Calculated properties

amorphous In-Ga-Zn-O (In:Ga:Zn = 2:3:1), O atom (bonded to 2 In, 1 Ga and 1 Zn; 3.28 Å from the defect) at an O vacancy holding two H (charge +2; as one H on metal and a hydroxyl; the missing O was bonded to 1 In, 2 Ga and 1 Zn; nearest metals Ga at 1.8 Å, Ga at 2.3 Å, In at 2.4 Å, Zn at 2.8 Å and Ga at 3.4 Å) / r²SCAN (remark: such values missed their lab check; a learned potential made the glass) / C_Q (e²qQ/h) of ¹⁷O 2.92 MHz / quadrupolar asymmetry parameter η_Q 0.32
amorphous In-Ga-Zn-O (In:Ga:Zn = 1:2:1), O atom (bonded to 2 In, 1 Ga and 1 Zn; to 2 In and 1 Zn without the defect; 3.88 Å from the defect) at an O vacancy holding two H (charge +2; as one H on metal and a hydroxyl; the missing O was bonded to 1 In, 1 Ga and 1 Zn; nearest metals Zn at 1.9 Å, Ga at 2.1 Å, In at 2.9 Å, Ga at 3.3 Å and Ga at 3.3 Å) / HSE06 on r²SCAN geometries (remark: such values missed their lab check; a learned potential made the glass) / C_Q (e²qQ/h) of ¹⁷O -2.12 MHz
Cl⁻ attack on a Ti(OH)3-OTi(OH)3 cluster representing TiO2 with Ti–O bond rupture in aqueous medium, 3 further explicit waters, etchant at 1 mol/L, a path on which the metal first binds the new group / ωB97M-V/SMD//B3LYP-D4 (remark: this method missed its lab check; the metal has fewer neighbors than in many solids, so may react far more easily than its film; the metal may hold too few waters; ωB97M-V's barriers on metals are below measured ones; forms with a further bridge, which can be much lower, were left out) / activation free energy at 25 °C (largest rise from the reactants or any earlier minimum) 48.3 kJ/mol / log10 of the pseudo-first-order Eyring rate constant per bond in s⁻¹ at 25 °C and 1 mol/L etchant 4.3
wurtzite GaN [P63mc], P on N's site next to interstitial F, net spin 0 μB at charge +1 and 1 μB at charge 0 / r²SCAN (remark: one charge is never the lowest (negative U); from an extrapolated curve; such values missed their lab check) / relaxation energy in charge state 0, from the equilibrium geometry of charge state +1 2.12 eV